{"formula": "CsErSe2", "sg": "#166", "xc": "PBEsol, with HSE06's band energies", "remark": "not converged", "hole mobility parallel to the c axis of a uniaxial crystal [cm2/V·s]": 6}